Calculated properties

LDA gives 6L WSe2 (AbA/BcB/CaC/AbA/BcB/CaC) (site letters run upward through the stack, cations lowercase and anions uppercase) (remark: not checked against measurements) a lattice constant (fixed at the lone layer's) of 3.252 Å, an electrostatic potential step (vacuum above minus below) of -330.4 mV and an out-of-plane 2D polarization (positive upward) of -2.925 pC/m.
optB86b-vdW predicts that a 3-layer stack of BN in Ab Bc Cb stacking (site letters run upward through the stack, cations lowercase and anions uppercase) (remark: not checked against measurements) has a lattice constant (fixed at the lone layer's) of 2.510 Å, an interlayer binding energy (per interface) of 24.86 meV/Å², an electrostatic potential step (vacuum above minus below) of 143.1 mV and an out-of-plane 2D polarization (positive upward) of 1.267 pC/m.